single Cu atom on freestanding pristine monolayer GaS, at its deepest site by r²SCAN+rVV10 → distance from the sheet's mid-plane 0.14 Å, Bader charge of Cu 0.16 e, Hirshfeld moment of Cu 0.08 μB, net spin moment 1 μB, shortest Cu-S distance 2.25 Å, shortest Cu-Ga distance 2.37 Å
bare (111) facet of bixbyite-structured In2O3, reaction In* + 3 Hacac(g) → In vacancy holding 3 H + In(acac)3(g) at a top In atom (originally bonded to 5 O), 1.78 nm² cell by RPBE//r²SCAN+rVV10 (remark: r2SCAN+rVV10 missed its lab check on which materials etch) → overall reaction energy per atom removed -0.50 eV
the reaction NH2NH* → NH2* + NH* on Hf/N-terminated HfN(100) by harmonic transition-state theory on RPBE//rev-vdW-DF2 (remark: the program warned about an electronic state) → log10 of the forward rate constant in s⁻¹ (200 °C) 7.4, log10 of the forward rate constant in s⁻¹ (300 °C) 8.5, log10 of the forward rate constant in s⁻¹ (400 °C) 9.3, log10 of the backward rate constant in s⁻¹ (300 °C, per site at unit coverages) -5.9
alpha-Al2O3 (R-3c), Fe on Al's site, charge +2, spin 3/2, about C3 symmetry, nucleus: O with 3 Al at 1.90 to 2.03 Å and 1 Fe at 1.91 Å, 1.91 Å from the atom with the most spin, mean of 3 alike by hybrid DFT (HSE06) → isotropic ¹⁷O hyperfine coupling a -2.55 MHz, axial ¹⁷O hyperfine coupling b (A∥ = a + 2b) 4.37 MHz, quadrupole coupling eQVzz/h of ¹⁷O -5.70 MHz, field-gradient asymmetry η 0.53, net spin on the atom (in its Voronoi cell) -0.043 electrons, net p spin on the atom (in its PAW sphere) -0.042 electrons
elementary step C2H5* + * → C2H4* + H* on Mo(110) by harmonic transition-state theory on optB88-vdW//rev-vdW-DF2 (remark: the same calculation in rev-vdW-DF2 missed its lab check on barriers) → log10 of the forward rate constant in s⁻¹ (200 °C) 10.5, log10 of the forward rate constant in s⁻¹ (300 °C) 10.9, log10 of the forward rate constant in s⁻¹ (400 °C) 11.3, log10 of the backward rate constant in s⁻¹ (300 °C, per site at unit coverages) 5.6
InGaZnO4 (P2/m), Se on O's site, with its cations ordered, on the O site with 1 Ga + 3 In neighbours at a mean 2.15 Å, net spin 0 μB at charge +6 and 1 μB at charge +5, in a metastable form at charge +6 by DD-r²SCAN (remark: it has rearranged away from the named sites; the same atoms are lower as another defect; a lower electronic state was found; one charge is never the lowest (negative U); an unsure charge correction; one vibration describes it poorly; from an extrapolated curve; such barriers missed their lab check, and real ones can be far lower) → classical capture barrier from the configuration-coordinate curves (electron capture at charge +6) 0.00 eV, Marcus capture barrier (electron capture at charge +6) 0.00 eV, Marcus capture barrier (hole capture at charge +5) 0.11 eV
bare Rh(111) slab, adsorbed product of the step MoO2Cl* → MoO2* + Cl* (earlier: MoO2Cl2 dissociates at its bond to Cl), coverage 1.01 per nm² by r²SCAN on r²SCAN+rVV10 geometries (remark: the product may have lower forms) → work function with the adsorbate 5.76 eV
adsorbate-free Ru(0001) against model SiOCH (methylated a-SiO2, 2.8 Si-bound CH3 and 1.4 OH per square nanometre), initial uptake of tricarbonyl(trimethylenemethane)ruthenium after the inhibitor 1,3-dimethylimidazol-2-ylidene (100 Pa; a layer with a one-molecule gap in each cell wherever it stays), precursor at 10 Pa by transition-state theory on r²SCAN+rVV10 (no better than guessing on published processes) (remark: this method missed its lab check on sticking probabilities; first steps on ideal surfaces, not a film's selectivity; one patch of a glass that a learned potential made; the slab may have a lower form; this approach missed its lab check on selectivity; uptake on Ru(0001) is rough; uptake on SiOCH may be too low) → log10 of the uptake rate on Ru(0001) over that on SiOCH (150 °C) 6.1